{"compound": "NbVW2Si2C6", "space_group": "#8", "method": "PBEsol", "remark": "doubtful: the cell and its end members may not have kept one structure", "E_mix (ref. NbWSiC3 and VWSiC3, both P3m1) [meV/atom]": -11.15}
{"compound": "ScInAlN3", "space_group": "#10", "system": "Si replacing Al, substituted fraction x = 1/4", "method": "optB88-vdW", "remark": "doubtful: it includes the strain energy of another functional's geometry", "ΔE_sub [eV]": 2.0}
{"compound": "GdTaO4", "space_group": "#13", "system": "Ir replacing Ta, substituted fraction x = 1/4", "method": "HSE06", "ΔE_sub [eV]": 9.5}
{"compound": "FePt4Pd4", "space_group": "#139", "system": "(110) surface, film 11.6 angstroms in thickness", "method": "PBEsol", "electron work function [eV]": 5.3}
{"compound": "Zr4N5", "space_group": "#12", "system": "neutral N vacancy defect (6-fold site), calculated in a cell of 27 atoms", "method": "TASK", "electronic DOS in a window of about ±0.4 eV centered on the Fermi energy [states/eV per atom]": 0.245}
{"compound": "Mg2YNi", "space_group": "#63", "system": "(010) surface, film 9.9 angstroms in thickness", "method": "PBEsol", "electronic DOS in a window of about ±0.2 eV centered on the Fermi energy [states/eV per atom]": 0.643}
{"compound": "Y2HfP3", "space_group": "#139", "system": "neutral antisite Hf on the Y sublattice, 30-atom cell, chemical potentials of the pure elements", "method": "PBEsol", "E_f [eV]": 0.8}
{"compound": "ordered HfS1.5Se0.5", "space_group": "#6", "system": "two-dimensional (2D) nanosheet, thickness 1 layer", "method": "GW (G0W0 from r²SCAN)", "computed minimum direct band gap [eV]": 2.505}